crystal; space group; system; theory; result
Ba₃Mn₇O₁₀; Cmcm, #63; -; harmonic phonons (r²SCAN+U, with PBEsol+U's Born charges); "lowest q = 0 optical phonon wavenumber at the r2SCAN+U level (negative for an unstable mode) 20 cm-1; average phonon frequency (r2SCAN+U) 254 cm-1; vibrational zero-point energy at the r2SCAN+U level 47.2 meV/atom; maximum phonon frequency ω_max calculated with r²SCAN+U 577 cm-1; average force constant of oxygen (r²SCAN+U) 122 N/m; average phonon frequency of O (r2SCAN+U) 341 cm-1"
CuCo₃O₄; I4/mcm, #140; -; harmonic phonons (r²SCAN+U, with PBEsol+U's Born charges); "lowest q = 0 optical phonon wavenumber at the r2SCAN+U level (negative for an unstable mode) 138 cm-1; r2SCAN+U wavenumber of the highest optical mode at Γ excluding the non-analytical term 530 cm-1; lowest vibrational frequency among modes that double the unit cell (r2SCAN with Hubbard U, negative for an unstable mode) 98 cm-1; lowest phonon frequency ω_min in r2SCAN+U (negative if imaginary, otherwise set to 0) 0 cm-1; maximum phonon frequency ω_max calculated with r²SCAN+U 556 cm-1; average phonon frequency (r2SCAN+U) 295 cm-1"
Lu₃BiMo₂O₁₂; P2/c, #13; element: Bi; r²SCAN+U, harmonic; "lowest q = 0 optical phonon wavenumber at the r2SCAN+U level (negative for an unstable mode) -13 cm-1; r2SCAN+U wavenumber of the highest optical mode at Γ excluding the non-analytical term 804 cm-1; lowest vibrational frequency among modes that double the unit cell (r2SCAN with Hubbard U, negative for an unstable mode) -27 cm-1; lowest phonon frequency ω_min in r2SCAN+U (negative if imaginary, otherwise set to 0) -27 cm-1; maximum phonon frequency ω_max calculated with r²SCAN+U 822 cm-1"
Li₂PbNiO₄; P4₁22, #91; element: Li; harmonic phonons (r²SCAN+U, with PBEsol+U's Born charges); "lowest q = 0 optical phonon wavenumber at the r2SCAN+U level (negative for an unstable mode) 32 cm-1; r2SCAN+U wavenumber of the highest optical mode at Γ excluding the non-analytical term 600 cm-1; lowest vibrational frequency among modes that double the unit cell (r2SCAN with Hubbard U, negative for an unstable mode) 46 cm-1; lowest phonon frequency ω_min in r2SCAN+U (negative if imaginary, otherwise set to 0) 0 cm-1; maximum phonon frequency ω_max calculated with r²SCAN+U 623 cm-1; average phonon frequency (r2SCAN+U) 305 cm-1"